When Ga2Al2In3N2As5 (space group Cm, #8) is calculated with AK13, the average electron effective mass is 0.08 m_0. When C18H10Br2O2S2 (space group P21/c, #14) is calculated with rVV10, the average electron effective mass is 1.33 m_0. We ran HSE06+D3(BJ) on C14H16Cl2N2O6 (space group P-1) (-2.4% biaxial strain in the (100) plane) (remark: doubtful) and found that its average electron effective mass is 6.76 m_0. We ran GGA-PBEsol on coesite (silicon dioxide) (-2.4% [001] uniaxial strain) and found that its average electron effective mass is 0.47 m_0. As measured, SiO2 (amorphous) has an electron mass of 0.5 m_e (film, tunnelling effective mass, thermally grown thin oxide, Fowler-Nordheim tunnelling). We ran r²SCAN on lead titanium oxide (PbTiO3) (space group Amm2, #38) and found that its average electron effective mass is 0.90 m_0. When Mg2AgH5 (space group Cmcm) is calculated with r²SCAN, the average electron effective mass is 0.63 m_0. We ran r2SCAN+rVV10 on C10H8N2 (space group P21/c, #14) and found that its average electron effective mass is 4.05 m_0. When MoW2S4Te2 (space group Cm, #8) (+2% [010] uniaxial strain) is calculated with r2SCAN+D3(BJ) (remark: doubtful), the average electron effective mass is 0.72 m_0. We ran rVV10 on C8H20AuF6N4P (space group C2/m, #12) (P = 3 GPa) (remark: doubtful) and found that its average electron effective mass is 1.56 m_0. When In3GaSe4 (space group P3m1) (-2.4% uniaxial strain along [11-20], other dimensions held) is calculated with rev-vdW-DF2, the average electron effective mass is 0.06 m_0. When Li2Na2Rb3CsTe4 (space group Fmm2, #42) is calculated with GGA-PBEsol, the average electron effective mass is 0.22 m_0. We ran HISS on BeGePSb (space group Cc, #9) and found that its average electron effective mass is 0.30 m_0. We ran DFT-LDA on SrCsCO3F (space group P-6m2, #187) and found that its average electron effective mass is 0.50 m_0. When IFCl2 (space group P-1, #2) is calculated with vdW-DF-C09, the average electron effective mass is 0.63 m_0. We ran HSE on an isolated sheet of NbSe2Cl2 (uniaxial strain ε_yy = +1%, y in-plane and ⊥ shortest lattice vector) and found that its average electron effective mass is 1.38 m_0. When Hf2La2SiO9 (space group C2/m, #12) is calculated with r²SCAN, the average electron effective mass is 1.20 m_0. When NbVO5 (space group P4/nmm, #129) (+0.75% [100] uniaxial strain) is calculated with r2SCAN+D3(BJ) (remark: doubtful), the average electron effective mass is 1.56 m_0. When C4H12F4O2Se2Sn2 (space group P-1, #2) (P = 1 GPa) is calculated with r2SCAN+D3(BJ), the average electron effective mass is 1.39 m_0. We ran GGA-PBEsol on InSbS3Se (space group P1) (remark: doubtful: it relaxed to a cell whose proportions differ from the given one's by over 8%) and found that its average electron effective mass is 0.25 m_0. When barium sulphide (BaS) (space group Pm-3m, #221) (P = 1.5 GPa) is calculated with DFT-LDA, the average electron effective mass is 0.34 m_0. We ran GGA-PBEsol on TlY2CsTe4 (space group P-6m2, #187) (biaxially strained by +1.2% in the (0001) plane) and found that its average electron effective mass is 0.50 m_0. We ran PBEsol+D3(BJ) on SnCl3Br (space group Pmn21) and found that its average electron effective mass is 0.92 m_0. When FrAg2CuSe2 (space group C2/m) is calculated with r²SCAN, the average electron effective mass is 0.58 m_0. We ran mBJ on PbK2As2 (space group Ibam, #72) and found that its average electron effective mass is 1.47 m_0. We ran LAK on cubic perovskite potassium niobium oxide (P = 8 GPa) (remark: doubtful) and found that its average electron effective mass is 0.43 m_0. When LiBa4Nb3O12 (space group Im-3m) is calculated with r²SCAN, the average electron effective mass is 0.88 m_0. We ran rev-vdW-DF2 on carbon dioxide phase III (P = 8 GPa) and found that its average electron effective mass is 1.17 m_0. When Ba2SeH2 (space group I4/mmm, #139) (-0.8% [100] uniaxial strain) is calculated with GGA-PBEsol, the average electron effective mass is 0.45 m_0. When barium metaphosphate (BaP2O6) (space group C2/c, #15) (using the BaAs2O6 cell parameters) is calculated with GGA-PBEsol, the average electron effective mass is 0.57 m_0. We ran rVV10 on C20F18 (space group C2, #5) (remark: doubtful) and found that its average electron effective mass is 7.81 m_0. We ran GGA-PBEsol on RhBa3C3N3 (space group P63/m, #176) and found that its average electron effective mass is 0.73 m_0. When Zn4Mg3S5Se2 (space group R3m, #160) is calculated with r²SCAN, the average electron effective mass is 0.21 m_0.